Calculated properties

wurtzite AlN co-doped with Zn (8.33% of cation sites) and Si (8.33% of cation sites), (0001) film at -3% biaxial strain, one quasi-random Al40Zn4Si4N48 cell | r²SCAN+rVV10 (remark: this method missed its lab check) | electromechanical coupling kt² 2.2 %
wurtzite Al<sub>0.67</sub>Sc<sub>0.33</sub>N co-doped with Ca (2.08% of cation sites) and Si (2.08% of cation sites), stress-free, one quasi-random Al30Sc16SiCaN48 cell | r²SCAN (remark: the same calculation in r2SCAN+rVV10 missed its lab check) | electromechanical coupling kt² 19.6 %
wurtzite GaN with 18.8% Mg on the cation sublattice compensated by V_N on 6.25% of N sites, stress-free, one quasi-random Ga39Mg9N45 cell | GGA-PBEsol (remark: not checked against measurements) | electromechanical coupling kt² 2.8 %
wurtzite Al<sub>0.83</sub>Sc<sub>0.17</sub>N with 2.08% La on the cation sublattice, stress-free, one quasi-random Al39Sc8LaN48 cell | r²SCAN+rVV10 (remark: this method missed its lab check) | electromechanical coupling kt² 12.0 %
wurtzite AlN with 33.3% Gd on the cation sublattice, (0001) film at +3% biaxial strain, one quasi-random Al32Gd16N48 cell | r²SCAN (remark: the same calculation in r2SCAN+rVV10 missed its lab check) | electromechanical coupling kt² 15.0 %
wurtzite GaN co-doped with Zn (16.7% of cation sites) and Si (16.7% of cation sites), (0001) film at -2% biaxial strain, one quasi-random Ga32Zn8Si8N48 cell | r²SCAN (remark: not checked against measurements) | electromechanical coupling kt² 0.5 %
wurtzite GaN co-doped with Zn (16.7% of cation sites) and Ti (16.7% of cation sites), (0001) film at -2% biaxial strain, one quasi-random Ga32Zn8Ti8N48 cell | GGA-PBEsol (remark: not checked against measurements) | electromechanical coupling kt² 0.8 %
wurtzite AlN co-doped with B (16.7% of cation sites) and Gd (16.7% of cation sites), stress-free, one quasi-random Al32B8Gd8N48 cell | LDA (remark: the same calculation in r2SCAN+rVV10 missed its lab check) | electromechanical coupling kt² 9.1 %
wurtzite GaN with Be on 2.08% of the cation sites and O on 2.08% of the anion sites, stress-free, one quasi-random Ga47BeN47O cell | r²SCAN (remark: not checked against measurements) | electromechanical coupling kt² 1.5 %
wurtzite GaN with Sr on 4.17% of the cation sites and Zr on 4.17% of the cation sites, stress-free, one quasi-random Ga44Sr2Zr2N48 cell | GGA-PBEsol (remark: not checked against measurements) | electromechanical coupling kt² 2.5 %
wurtzite GaN co-doped with Ca (16.7% of cation sites) and Ti (16.7% of cation sites), (0001) film at -2% biaxial strain, one quasi-random Ga32Ca8Ti8N48 cell | r²SCAN (remark: not checked against measurements) | electromechanical coupling kt² 1.3 %
wurtzite GaN co-doped with Ca (8.33% of cation sites) and Zr (8.33% of cation sites), (0001) film at -2% biaxial strain, one quasi-random Ga40Ca4Zr4N48 cell | r²SCAN+rVV10 (remark: not checked against measurements) | electromechanical coupling kt² 1.5 %
wurtzite-type AlN containing Hf at 6.25% of cation sites and charge-balancing cation vacancies at 2.08% of cation sites, (0001) film at +2% biaxial strain, one quasi-random Al44Hf3N48 cell | r²SCAN (remark: the same calculation in r2SCAN+rVV10 missed its lab check) | electromechanical coupling kt² 15.5 %
wurtzite BeO with 4.17% Zn on the cation sublattice, stress-free, one quasi-random Be46Zn2O48 cell | r²SCAN (remark: not checked against measurements) | electromechanical coupling kt² 0.3 %
wurtzite GaN with 4.17% Y on the cation sublattice, stress-free, one quasi-random Ga46Y2N48 cell | GGA-PBEsol (remark: not checked against measurements) | electromechanical coupling kt² 2.1 %
wurtzite ZnO with Be on 25% of the cation sites, (0001) film at -3% biaxial strain, one quasi-random Zn36Be12O48 cell | r²SCAN (remark: not checked against measurements; functionals disagree widely) | electromechanical coupling kt² 1.0 %